Relaxed structures from a DFT study of the gas-phase protolysis AlF2I + HI → AlFI2 + HF

They can include metastable forms and fragments. Learned potentials proposed many of the starting structures.

The reactants' complex (1 Al, 2 F, 1 H and 2 I atoms, singlet), relaxed in ωB97X-D3(BJ):
6
pbc="F F F"
Al 0.386 0.247 -0.703
F 1.307 1.379 0.07
F -1.004 0.783 -1.417
I 1.479 -1.755 -1.595
I -0.722 -0.977 1.513
H -1.446 0.324 2.132
